First-principles data

1. Ba<sub>2</sub>S<sub>2</sub>Te<sub>2</sub>Zr in I4/mmm, tetragonal: DFT (r2SCAN) (remark: doubtful: the gap is so narrow that the bands may be inverted) electron band mass 0.30 m₀